Computed values

a (110)-oriented ScVSi4 surface [#22] (8.3 Å slab) was studied in r2SCAN, where its density of states within about 0.2 eV of the Fermi energy equals 0.566 states/eV per atom.

The (110) surface of LiTiO2 [P4/mmm] (6.3 Å film) was studied in PBEsol, where its density of states within about 0.2 eV of the Fermi energy equals 0.238 states/eV per atom.

Within r2SCAN, a (100)-oriented SrCu2Sb2 surface [#129] (4.5 Å slab) is found to have a density of states within about 0.2 eV of the Fermi energy of 0.378 states/eV per atom.

Within r2SCAN, a (100)-oriented VMoC surface [#119] (6.2 Å slab) is found to have a density of states within about 0.2 eV of the Fermi energy of 0.842 states/eV per atom.

Within PBE, RuCu2Al6 [#164] is found to have a density of states within about 0.2 eV of the Fermi energy of 0.392 states/eV per atom.

Within LDA, a 2D slab of 1T-TiSe2 [#164] (2-layer) is found to have a density of states within about 0.2 eV of the Fermi energy of 0.288 states/eV per atom.

A sheet of TlGaSeTe [P-3m1] (2 layers) was studied in PBE+D3(BJ), where its density of states within about 0.2 eV of the Fermi energy equals 0.115 states/eV per atom.

The (0001) surface of Ni3S2 [R32] (7.0 Å film) was studied in r2SCAN, where its density of states within about 0.2 eV of the Fermi energy equals 0.977 states/eV per atom.

Within PBEsol, a (101)-oriented SrCo2P2 surface [#139] (7.1 Å slab) is found to have a density of states within about 0.2 eV of the Fermi energy of 0.534 states/eV per atom and a largest atomic spin magnetic moment of 0.000 μ_B.

Within LDA, a (001) surface slab of HfC (ca. 12 Å thick, outermost hafnium exchanged for vanadium) (remark: doubtful) is found to have a density of states within about 0.2 eV of the Fermi energy of 0.228 states/eV per atom.

The (111) surface of Cu [Fm-3m] (16.8 Å film) was studied in PBE, where its density of states within about 0.2 eV of the Fermi energy equals 0.321 states/eV per atom.

A 2D slab of Pt2SSe3 [#10] (2-layer) was studied in r²SCAN+rVV10 (remark: doubtful), where its density of states within about 0.2 eV of the Fermi energy equals 0.101 states/eV per atom.

Within LDA, a (10-10)-oriented VMoAs2 surface [#164] (5.7 Å slab) is found to have a density of states within about 0.2 eV of the Fermi energy of 0.906 states/eV per atom.

InGaAsSb [#156] was studied in PBE, where its density of states within about 0.2 eV of the Fermi energy equals 0.110 states/eV per atom.

LiAg2Cd [#225] was studied in PBE+D3, where its density of states within about 0.2 eV of the Fermi energy equals 0.311 states/eV per atom and its mean Fermi velocity ⟨vF⟩ equals 11.55 10⁵ m/s.

Within LDA, B1 ScS is found to have a density of states within about 0.2 eV of the Fermi energy of 0.509 states/eV per atom and a mean Fermi velocity ⟨vF⟩ of 7.459 10⁵ m/s.

Within r²SCAN+rVV10, a (11-20)-oriented AlB2-type ThAl2 surface (11.0 Å slab) is found to have a density of states within about 0.2 eV of the Fermi energy of 0.571 states/eV per atom.

A (311) surface slab of Al (ca. 11 Å thick, outermost aluminum exchanged for indium) was studied in PBEsol (remark: doubtful), where its density of states within about 0.2 eV of the Fermi energy equals 0.345 states/eV per atom.

a (100)-oriented TiSe surface [#62] (9.6 Å slab) was studied in PBE, where its density of states within about 0.2 eV of the Fermi energy equals 0.778 states/eV per atom.

The (101) surface of theta-Al2Cu [I4/mcm] (3.8 Å film) was studied in WC, where its density of states within about 0.2 eV of the Fermi energy equals 0.505 states/eV per atom.

a (010)-oriented Ti3MoCN surface [#44] (8.4 Å slab) was studied in LDA, where its density of states within about 0.2 eV of the Fermi energy equals 0.852 states/eV per atom.

a (100)-oriented Ti4CS surface [#119] (4.5 Å slab) was studied in PBEsol, where its density of states within about 0.2 eV of the Fermi energy equals 0.795 states/eV per atom.

Within WC, a (101) surface slab of PdPt (thickness ≈ 11 Å, indexed as {111} in the underlying cubic cell) is found to have a density of states within about 0.2 eV of the Fermi energy of 1.972 states/eV per atom.

A (11-20) surface slab of Ca2N (thickness t ≈ 9 Å) was studied in PBE, where its density of states within about 0.2 eV of the Fermi energy equals 0.337 states/eV per atom.